Calculated properties

Calculations on a neutral copper-site vacancy (2-fold site) in BaH2Cu3V2O10 (C2/m) (36-atom cell) with r2SCAN (remark: not the ground state) yield a theoretical largest E_g near the Fermi energy of 1.087 eV and a theoretical energy gap between occupied and unoccupied states of 0.000 eV.
With HSE06, we obtain for an arsenic-for-silicon substitution (site 2 of 11) in ordered Sn0.0625Si0.9375 (Pmm2) (1 in 30) a theoretical largest E_g near the Fermi energy of 0.538 eV and a theoretical energy gap between occupied and unoccupied states of 0.000 eV.
Calculations on a neutral P vacancy (site 1 of 4) in InGa5P6 (Pmm2) (24-atom cell) with LDA (remark: doubtful) yield a net spin magnetization integrated over the cell of 0.000 μB and a maximum spin magnetic moment on a single atom of 0.000 μB.
With PBEsol, we obtain for CsHO (Pnma) a theoretical minimum direct band gap of 3.929 eV.
Calculations on V4TiNbGa4 (P4/m) with PBEsol yield a formation energy of -0.24 eV atom⁻¹.
With HSE06, we obtain for Y4N2S2Se (C2/m) a theoretical E_g of 2.28 eV.
Calculations on Co2Al (Cmmm) with MEAM (force field) (remark: doubtful: it relaxed to a cell whose proportions differ from the given one's by over 8%) yield a minimum optical phonon frequency ω_min at the Γ point (imaginary modes negative) of 20.11 1/cm.
With HSE06, we obtain for Al substituting for Pt in TiPtSi (Pnma) (1 in 8) a theoretical energy gap between occupied and unoccupied states of 0.000 eV.